Simulation summary

Formula & Symmetry & Theory & Remark & Result \\
\hline
La$_4$GeSbSe$_2$ & P2/m, no. 10 & r2SCAN+rVV10 & - & colour CIELAB (L*) 62; colour CIELAB (a*) -1; colour CIELAB (b*) -3; colour CIELAB (C*) 3 \\
Pt4Ga3Ge & Pm & r²SCAN & metallic, and in good metals electrons carry most of the heat & bulk over shear modulus 2.66; longitudinal sound speed 3.72 km/s; transverse sound speed 1.86 km/s; mean sound speed 2.09 km/s; Debye temperature 245 K; minimum lattice thermal conductivity 0.64 W/(m K) \\
Ti2W5 & R-3m & r²SCAN & - & states at Fermi level with spin-orbit coupling 0.80 per eV per atom; cohesive energy with spin-orbit coupling 6.80 eV/atom \\
RuRbAsO$_6$ & P312, no. 149 & r²SCAN & - & energy of formation -1.27 eV/atom \\
SrPtIn & P-62m & r²SCAN & - & nearest neighbours (Pt–In) 2.87 Å; nearest neighbours (Sr–Pt) 3.16 Å \\
K3CrO4 & Fmm2 & HSE & - & sizes of the largest moments within atomic spheres (Cr) 0.78 μB \\
BaGdCuSeS2 & Cmcm & r2SCAN+rVV10 shifted to the HSE06 gap & - & refractive index at long wavelengths 2.48; electronic permittivity 6.13; refractive index at 589 nm 2.65; birefringence at long wavelengths 0.089; birefringence at 589 nm 0.111; onset of direct absorption at 1 per μm 2.60 eV \\
Ir$_4$Ca$_2$GeAs$_3$ & P-4m2, no. 115 & r²SCAN & - & states at the Fermi level 0.31 per eV per atom \\
La4PdIn & C2/c & r²SCAN & - & energy of formation -0.48 eV/atom \\
Sn$_3$Ni$_{12}$W & P4/mmm, no. 123 & r²SCAN & - & interband ε2 (3 eV) 13; interband ε2 (5 eV) 9.0 \\
ZnCdHgF$_6$ & P-31c, no. 163 & HSE & - & theoretical band gap 4.06 eV \\
CdCsAs & P4/nmm, no. 129 & r2SCAN + spin-orbit coupling & - & valence spin splitting 0.00 meV; valence spin splitting coefficient α 0.00 eV Å; conduction spin splitting 0.00 meV; conduction spin splitting coefficient α 0.00 eV Å \\
AlPtPdLa & R3m, no. 160 & r²SCAN & - & states at the Fermi level per eV per atom of its element (La 5d) 0.69; states at the Fermi level per eV per atom of its element (La 4f) 0.098; states at the Fermi level per eV per atom of its element (Pd 4d) 0.14; states at the Fermi level per eV per atom of its element (Pt 5d) 0.18; states at the Fermi level per eV per atom of its element (Al 3p) 0.66 \\
Mo3P & I-42m & r²SCAN & - & states at the Fermi level 0.70 per eV per atom \\
AgPtP$_2$O$_8$ & P-1, no. 2 & r²SCAN & - & log moment slope with log volume 0.04; hydrostatic bulk modulus 21.6 GPa \\
Sn$_4$RhCo & I4/mcm, no. 140 & r²SCAN & - & states at the Fermi level per eV per atom of its element (Co 3d) 0.66; states at the Fermi level per eV per atom of its element (Rh 4d) 0.39; states at the Fermi level per eV per atom of its element (Sn 5s) 0.076; states at the Fermi level per eV per atom of its element (Sn 5p) 0.18 \\
Tm$_2$OS$_2$ & P2$_1$/c, no. 14 & r2SCAN shifted to the HSE06 gap & - & refractive index at 589 nm (at 48° from a) 2.41; refractive index at 589 nm (at 39° from c) 2.48; refractive index at 589 nm (along b) 2.49 \\
MgCs$_2$Se$_2$ & Ibam, no. 72 & r2SCAN+rVV10 & - & energy above hull 0.0 meV/atom; cohesive energy 3.25 eV/atom; density 4.07 g/cm³ \\
Cs3F5 & Fdd2 & r²SCAN & - & net moment 0.00 μB/atom \\
K3GdAt6 & C2 & r2SCAN+rVV10 & - & nearest neighbours (Gd–At) 3.16 Å; nearest neighbours (K–At) 3.50 Å \\
AuTa$_{14}$S$_2$ & R-3, no. 148 & r²SCAN & - & volume 17.3 Å³/atom \\
TlHgY & P-3m1, no. 164 & r²SCAN & - & permittivity at 633 nm (ε1) 1.1; permittivity at 633 nm (ε2) 29 \\
V$_2$CoNi$_2$O$_8$ & Cmce, no. 64 & r2SCAN+U & - & mean electron mass 5.20 m_e \\
Rb3PrAc2Se6 & C2/m & r2SCAN+rVV10 & - & mean Bader charge (Rb) 0.79 e; mean Bader charge (Pr) 1.91 e; mean Bader charge (Ac) 2.00 e; mean Bader charge (Se) -1.38 e \\
ZnPd & C2/m, no. 12 & r²SCAN & - & mean Bader basin volume (Pd) 16.7 Å³; mean Bader basin volume (Zn) 11.6 Å³ \\
C$_8$H$_9$N$_3$O & P-1, no. 2 & r2SCAN+rVV10 & - & mean electron mass 5.90 m_e \\
PdCs$_2$I$_2$Br$_2$ & Pmm2, no. 25 & r2SCAN+rVV10 & - & theoretical band gap 1.37 eV \\
Ni3FeSn2(PO4)6 & R3 & r2SCAN+U & - & theoretical band gap 0.00 eV \\
RuLa$_6$Ge$_2$ & P-62m, no. 189 & r²SCAN & - & absorption of a small sphere in water (400 to 700 nm) 13 μm²/μm³; absorption of a small sphere in water (700 to 1350 nm) 5.7 μm²/μm³ \\
Pu$_3$Cs$_2$O$_6$ & C2/m, no. 12 & r²SCAN & - & net moment 1.27 μB/atom \\
InAuRa$_2$O$_4$ & P4/mmm, no. 123 & r²SCAN & - & hole mass (in the ab plane) 2.1 m_e; hole mass (along c) 15 m_e \\
Cu3Ag & P4/nmm & r²SCAN & - & permittivity at 633 nm (ε1) -12; permittivity at 633 nm (ε2) 6.7 \\